Calculated properties

formula & symmetry & method & remark & formation energy [eV atom⁻¹] \\
\hline
orthorhombic Au2PbPSb & Amm2, No. 38 & SevenNet-0 (machine-learned potential) & - & -0.01 \\
CrMnGe & Ima2 & PBE & - & 0.02 \\
trigonal Sn2SiGe3 & P3m1, No. 156 & PBEsol & - & 0.10 \\
tetragonal FeCo3PdNi3 intermetallic & P-4m2, No. 115 & LDA & doubtful: it includes the strain energy of another functional's geometry & 0.04 \\
VHfSi2 & P21/m & PET-MAD-S 1.6 (machine-learned potential) & - & -0.59 \\
Fe2Rh3In & P-3m1 & PET-OMat-S (machine-learned potential) & - & -0.15 \\
monoclinic thallium aluminum hydride (TlAlH4) & C2/c, No. 15 & PBE & - & 0.11 \\
cubic TiTa intermetallic & Pm-3m, No. 221 & PBEsol & - & 0.11 \\